DFT results

r2SCAN predicts that interstitial O in amorphous In-Ga-Zn-O with an In:Ga:Zn atomic ratio of 3:2:1 (site whose relaxed q = 0 state is a peroxy group, bonds in Å: first O to Ga 1.86 and In 2.18, second O to Ga 2.16 and In 2.17) (remark: a learned potential made the glass; not checked against measurements, and a related check on crystals missed; one site in one model) has an ε(0/−2) − Ev of 0.85 eV.

r2SCAN gives an O atom (bonded to 1 Ga and 2 Zn; 2.65 Å from the defect) at interstitial H (charge -1; as H on metal; nearest metals Ga at 1.6 Å, Ga at 2.1 Å, Ga at 2.9 Å, Zn at 3.1 Å and Zn at 3.2 Å) in amorphous gallium zinc oxide with an atomic Ga:Zn ratio of 2:1 (remark: such values missed their lab check; a learned potential made the glass; usually not the lowest form at this charge; includes a lasting rearrangement of the glass; the sign means little, as η is near 1) a ¹⁷O quadrupole coupling constant (C_Q) of 4.49 MHz and an EFG asymmetry parameter η of 1.

r²SCAN with HSE06 band edges predicts that a palladium interstitial (Pd_i) in wurtzite zinc(II) oxide (space group #186) (remark: a lower state may be missing; less sure for a partly filled d or f shell; the host's gap may be too narrow) has an ε(+2/+1) − Ev of 0.95 eV, an Ec − ε(+2/+1) of 1.60 eV, an ε(+1/0) − Ev of 1.64 eV and an Ec − ε(+1/0) of 0.91 eV.

RPBE//rev-vdW-DF2 predicts that V3B4 (space group #71) (remark: not checked against measurements) has a harmonic formation enthalpy at 298 K of -0.814 eV atom⁻¹.

transition-state theory on optB88-vdW//r²SCAN+rVV10 predicts that the reaction O-H* + APTES → O-Si(OEt)2(C3H8N)* + EtOH (APTES = (3-aminopropyl)triethoxysilane) on methylated amorphous SiO2 with 2.8 Si-CH3/nm² and 1.4 OH/nm² (model of SiOCH) (supercell area 1.45 nm², p_gas = 10 Pa) (remark: not checked against measurements; one patch of a glass that a learned potential made; the slab may have a lower form) has a log10(k_des/s⁻¹) of the gaseous product at 250 °C of 12.5.

ωB97M-V//ωB97X-D3(BJ) gives the gas-phase dissociative ionization e⁻ + HfCl4(NCMe) → HfCl4⁺ + MeCN + 2 e⁻ (NCMe: acetonitrile) (remark: not checked against measurements) a thermochemical reaction threshold ΔE(0 K) of 12.16 eV.

r²SCAN+rVV10//rev-vdW-DF2 predicts that AlF3 on the mixed aluminum/cobalt-terminated CoAl (110) surface (remark: the same calculation in rev-vdW-DF2 missed its lab check; the slab's lower magnetic state isn't used) has a chemisorption or physisorption energy (negative if bound) of -2.05 eV and a formation energy w.r.t. Al(s) + HF(g) + H2(g) of -5.84 eV.

DD-RSH-CAM predicts that B on P's site in zinc-blende AlP (space group F-43m) (remark: a further charge may be stable) has a most positive thermodynamically stable charge state of 0.00 e and a lowest charge state that is stable of -2 e.